Task: estimate the r²SCAN result for the point defect Ge_{C} (next to 3 Ta and 3 Ti) in tantalum titanium vanadium carbide (Ta3Ti2V2C7) in R-3m, rhombohedral (4.76% Ge substitution).
Answer: density of states within about 0.4 eV of the Fermi level 0.349 states/eV per atom